Crystal, Symmetry, Case, Method, Remark, Result, lab value
RhPtCu2, R3m, "(11-20) surface, 5.3 Å film", DFT (PBEsol), -, electronic DOS in a window of about ±0.2 eV centered on the Fermi energy 1.228 states/eV per atom, -
AcLaS4(010) surface, "Cm, No. 8", 5.2 Å thin film, DFT (r2SCAN), -, surface energy σ 0.54 J/m^2, -
ordered Si0.5Ge0.3125Sn0.1875, "Cm, No. 8", "Co_Si center (site 7 of 8), on 1 of 16 sublattice sites", hybrid DFT (HSE06), -, electronic DOS in a window of about ±0.4 eV centered on the Fermi energy 0.075 states/eV per atom, -
LaPtRhGe2(100) surface, "P4/nmm, No. 129", 6.4 Å thin film, r²SCAN+SOC, -, work function φ 3.95 eV, -
BaCaAs2, P-6m2, "(11-20) surface, 9.4 Å film", hybrid DFT (HSE06), -, calculated E_g (direct) 0.595 eV, -
wolframite-type ScNbO4, -, "K_Sc center, on 1 of 8 sublattice sites", r²SCAN+rVV10, -, total magnetic moment per cell 2 Bohr magnetons; largest single-site spin moment (m_max) 0.500 Bohr magnetons, -
Mg3Nb6O11, "P-3m1, No. 164", "Zn_Mg center (4-fold site), on 1 of 6 sublattice sites", DFT (r2SCAN), -, substitution energy 2.59 eV, -
SrYIr4, "F-43m, No. 216", "Sc_Y center, on 1 of 4 sublattice sites", mBEEF, -, electronic DOS in a window of about ±0.4 eV centered on the Fermi energy 0.761 states/eV per atom, -
Na3CoO2, "P42/mnm, No. 136", -, DFT (r2SCAN), "doubtful: the cells may be in different spin or electronic states, so their differences needn't come from the stated change", calculated E_g 0.99 eV, -
AgHg2AlS4(100) surface, "I-42m, No. 121", 8.6 Å thin film, DFT (LDA), -, ionization potential (IP) 6.22 eV, -
ordered Mg0.4Cd0.6S0.8Te0.2(11-20) surface, "R3m, No. 160", 6.3 Å thin film, DFT (PBEsol), -, surface energy σ 0.44 J/m^2, -
RuNbO4(100) surface, "P-421m, No. 113", 4.8 Å thin film, SG4, -, electronic DOS in a window of about ±0.2 eV centered on the Fermi energy 0.245 states/eV per atom, -
W3Mo3RuIr, "R3, No. 146", "neutral Ru_Ir center, 32-atom simulation cell", DFT (r2SCAN), -, electronic DOS in a window of about ±0.4 eV centered on the Fermi energy 0.955 states/eV per atom, -
Cd6S4SeTe, "P3m1, No. 156", "neutral V_Cd center (site 1 of 6), 36-atom simulation cell", DFT (r2SCAN), "doubtful: the moment doesn't fit the electron count, so bands are partly filled on this k-mesh", calculated largest eigenvalue gap in the neighborhood of the Fermi level 0.958 eV; calculated electronic gap between occupied and empty levels 0.000 eV, -
tetradymite-type Sb2SeTe2, -, "Ti_Sb center, on 1 of 14 sublattice sites", rVV10, -, lattice parameter a 4.292 angstrom; cell parameter along the c axis 30.15 angstrom; mean dopant–neighbour distance over the 6 closest atoms 2.785 angstrom; relative variation of the volume per atom -0.793 %, -
Sc3GeS2, "Immm, No. 71", -, hybrid DFT (HSE06), -, calculated E_g 0.00 eV, -
MoSnSe4, "Pmmn, No. 59", -, rev-vdW-DF2, -, volume 23.6 Å^3/atom, -
V2Nb2C3Si, "P3m1, No. 156", "Ta_V center (site 3 of 4), 8.33% Ta-doped", MS-PBEl, -, electronic DOS in a window of about ±0.4 eV centered on the Fermi energy 0.514 states/eV per atom, -
LuCr4Al8, I4/mmm, -, mBEEF, -, electronic DOS in a window of about ±0.4 eV centered on the Fermi energy 0.540 states/eV per atom; spin polarization P close to the Fermi level -12.12 %, -
LaMnSiN, "P4/nmm, No. 129", "neutral V_Si center, 32-atom simulation cell", DFT (r2SCAN), -, mean outward relaxation of the nearest neighbours around the defect 0.079 angstrom; max. displacement of host atoms 0.079 angstrom, -
HfZrTiS3Se3, R3, -, HSE06+D3, -, ρ_calc 5.191 g cm⁻³; average nearest-neighbour interatomic distance 2.500 angstrom; lattice parameter a 6.268 angstrom; cell parameter along the c axis 18.35 angstrom; mean bond length at the Zr site for 6-fold coordination 2.607 angstrom; mean bond length at the Hf site for 6-fold coordination 2.585 angstrom, -
ordered In0.4Ga0.6As0.2Sb0.8, "Imm2, No. 44", "neutral V_In center (next to 2 As and 2 Sb), 30-atom supercell, referenced to the pure elements", r²SCAN+D3(BJ), -, E_form 2.80 eV, -
MoCo2, -, "(001)-oriented slab, ~8 Å thick ({0001} of the parent hexagonal lattice), outermost Co replaced by Al", vdW-DF2, -, electronic DOS in a window of about ±0.2 eV centered on the Fermi energy 1.037 states/eV per atom; spin polarization P close to the Fermi level -7.13 %; largest single-site spin moment (m_max) 0.436 Bohr magnetons, -
ordered Na0.5Li0.5TiIrSn, "P-4m2, No. 115", -, r²SCANh, doubtful: it includes the strain energy of another functional's geometry, energy relative to the composition-weighted average of LiTiIrSn and NaTiIrSn in their F-43m forms 9.173 meV atom⁻¹, -
Cs2AgCl3, "Pnma, No. 62", "neutral V_Cl center (site 1 of 3), 48-atom supercell, referenced to the pure elements", r²SCAN+D3(BJ), doubtful: it includes the strain energy of another functional's geometry, E_form 4.05 eV, -
Hf2CN(101) surface, "I41/amd, No. 141", 8.1 Å thin film, DFT (r2SCAN), -, surface energy σ 2.40 J/m^2, -
V2GaC MAX phase, -, "As_Ga center, on 1 of 8 sublattice sites", r²SCAN+rVV10, -, electronic DOS in a window of about ±0.4 eV centered on the Fermi energy 0.574 states/eV per atom, -
ordered SrMg0.5Zn0.5, -, "(110)-oriented slab, about 14 Å thick, orientation given in the ordered crystal's axes, with silver in place of the outermost zinc", hybrid DFT (HSE06), -, electronic DOS in a window of about ±0.2 eV centered on the Fermi energy 0.715 states/eV per atom, -
HgSe, "Pnma, No. 62", "2D sheet, number of layers: 3", rVV10, -, ionization potential (IP) 5.27 eV, HgSe (F-43m): ionisation energy = 5.8 eV (photoelectric threshold)
Y4SeS2, R-3m, "(11-20) surface, 9.6 Å film", BEEF-vdW, doubtful: it includes the strain energy of another functional's geometry, surface energy σ 1.05 J/m^2, -
ordered Ti2Ga0.5Al0.5N(11-20) surface, "P-6m2, No. 187", 5.9 Å thin film, DFT (r2SCAN), -, work function φ 3.25 eV, -
CaLa2Ir, "R-3m, No. 166", -, hybrid DFT (HSE06), doubtful: it includes the strain energy of another functional's geometry, enthalpy of formation -0.48 eV/atom, -